RPBE predicts that the (221) surface of Mn3CoSi [P213] has an adsorption energy of H by RPBE of -0.65 eV, an adsorption energy of N by RPBE of -1.72 eV and an adsorption energy of H less that of N by RPBE of 1.078 eV.
r2SCAN gives HgAg2SiSe4 [No. 1] a calculated least direct gap of 1.10 eV.
PBEsol predicts that HfGeSe [No. 129] has a bulk modulus of 123 GPa.
r²SCAN, against HSE06's band edges predicts that the point defect Cu_Be in Be2ZnSe3 [No. 9] has a defect's deepest level, from the nearer band edge of 1.41 eV and a height of Cu's acceptor level above the valence-band top of 1.41 eV.
r2SCAN predicts that InCl3 [No. 12] has a shear modulus of 6 GPa and a Young's modulus of 16 GPa.
r²SCAN+rVV10 gives PdCd4Hg7Te8S4 [No. 1] a shear modulus of 12 GPa and a Young's modulus of 33 GPa.
vdW-DF-cx predicts that PbTb2O [No. 129] has a volume of 22 Å³/atom.
r2SCAN predicts that Zr3Pr2O8Br2 [No. 60] has a volume of 17 Å³/atom.
r²SCAN+rVV10 predicts that TiZrSe4 [No. 10] has a density of 5.27 g/cm³, an energy above competing phases of 20 meV/atom, a cohesive energy of 5.02 eV/atom and a states at Fermi level of 0.02 per eV per atom.
r²SCAN+rVV10 predicts that TiScGe4 [No. 38] has a magnetic moment of 0.0 μB/atom.
As measured, CdS (phase not stated) has a density of 4.82 g/cm³ (single crystal, hexagonal, class 6mm) and a cohesive energy of 132 kcal/mol, or 2.86 eV per atom (four-coordinate structure). r²SCAN+rVV10 gives CdS [No. 186] a density of 4.79 g/cm³, an energy above competing phases of -393 meV/atom and a cohesive energy of 2.99 eV/atom.
r2SCAN gives the point defect Zn_i in Cu5Ge2 [No. 63] (remark: with one Cu atom pushed out of its site, with the framework broken) a binding energy of one added Zn atom of -0.18 eV.
r2SCAN gives the (011) surface of Ti6Mn5Al [Immm] a work function of 3.6 eV.
r2SCAN predicts that the Al6Co5Mn (100) surface [No. 65] has a surface energy of 2.1 J/m2.
PBEsol predicts that Sc2GeTe4 [No. 12] has a volume of 29 Å³/atom.
r2SCAN gives Zn2SnSe4 [I-4] a magnetic moment of 0.0 μB/atom.